Formula	Symmetry	Case	Method	Remark	Result
LiBeAs	P4/nmm, No. 129	(100) in-plane biaxial strain of +3%	r2SCAN+D3(BJ)	-	calculated smallest direct gap 1.502 eV
HfZr2C3	P3m1, No. 156	+1.6% equibiaxial strain in (0001), other strain components zero	GGA-PBEsol	-	lowest optical phonon at the zone centre (negative if imaginary) 77.14 cm⁻¹
Ti6HfNb2In3	Cmmm	-	MACE-MPA-0 (machine-learned potential)	-	volume 18.9 Å³ per atom
SrN3F	P2_1/m, No. 11	-	GGA-PBEsol	-	mean electron mass 1.33 electron masses
Ca3Sb2S4Te2	R-3m, No. 166	(0001) in-plane biaxial strain of -1.5%	HSE06+D3(BJ)	-	calculated band gap 1.56 eV
MgBeSi2As4	I-4, No. 82	-	SevenNet-l3i5 (machine-learned potential)	without LO-TO splitting	top optical phonon 437 cm⁻¹
TiPtAu	P4/nmm	-	GGA-PBEsol	-	density of states within about 0.2 eV of the Fermi level 0.421 states/eV per atom; Drude plasma energy (mean over directions) 3.798 eV; Drude plasma energy (in the basal plane) 4.182 eV; Drude plasma energy (along c) 2.880 eV; resistivity times mean free path, ρλ (mean over directions) 16.24 10⁻¹⁶ Ω m²; resistivity times mean free path, ρλ (in the basal plane) 13.98 10⁻¹⁶ Ω m²
K2HfNbO6	Fm-3m, No. 225	-	GGA-PBEsol	-	Poisson's ratio (Hill average) 0.259; longitudinal speed of sound in a polycrystal 7.305 km/s; transverse speed of sound in a polycrystal 4.166 km/s; elastic Debye temperature 580.2 K